GGA-PBE predicts that delta3-MoN (started as P63mc) has a density of states within about 0.4 eV of the Fermi level of 0.400 states/eV per atom.

GGA-PBEsol gives BaPb3 in R-3m, no. 166 (-1.5% biaxial strain in the (0001) plane) a density of states within about 0.4 eV of the Fermi level of 0.494 states/eV per atom and a mean in-plane stress, positive in tension of -1.083 GPa.